Calculated properties

B3 ZnO; PBE0@PBE; calculated minimum direct band gap 3.161 eV [experimental value: band gap 3.27 eV (zinc blende)]
ordered In0.5Ga0.5S0.5Se0.5 (space group P3m1); MS2; calculated minimum direct band gap 0.891 eV
AgInTe2 (space group I-42d), (110) surface, 6.7 Å film; HSE06@PBE; calculated minimum direct band gap 1.585 eV [experimental value: bulk AgInTe2 (I-42d): smallest direct gap 1.12 eV (300 K, absorption)]
ordered Ge0.25Si0.75 (space group R3m); HSE06@PBE; calculated minimum direct band gap 1.760 eV